RPBE on r2SCAN geometries gives dissolved Zn in RuAl (Pm-3m) (rich limits set by the pure elements or spontaneous vacancies, ignoring other compounds) (remark: the same calculation in r2SCAN missed its lab check; this route is in doubt) an equilibrium activation energy Q for diffusion via Ru vacancies in the Ru-rich limit, measured from its lowest-energy site of 3.69 eV, an equilibrium activation energy for diffusion by the Al vacancy mechanism, relative to its most stable site (Ru-rich limit) of 5.08 eV, an equilibrium activation energy for diffusion by the Ru vacancy mechanism, relative to its most stable site (Al-rich limit) of 2.36 eV and an equilibrium activation energy Q for diffusion via Al vacancies in the Al-rich limit, measured from its lowest-energy site of 8.83 eV.